Simulation summary

| Compound | Case | Method | Remark | Quadrupole coupling C_Q of ¹¹⁵In [MHz] |
|---|---|---|---|---|
| low-density amorphous structure of InGaZnO<sub>4</sub> at 5.53 grams per cubic centimetre | In atom (bonded to 4 O and 1 H; to 5 O without the defect; 1.92 Å from the defect) at an O vacancy holding one H (charge -1; as H on metal; the missing O was bonded to 3 In and 1 Ga; nearest metals Zn at 1.4 Å, In at 1.8 Å, In at 2.3 Å, Ga at 3.0 Å and Ga at 3.5 Å) | HSE06 on r²SCAN geometries | such values missed their lab check, which had only other elements; a learned potential made the glass; metals trap two of the electrons, and in HSE06 such forms are almost never as stable as charge +1; includes a lasting rearrangement of the glass; the sign means little, as η is near 1 | 248 |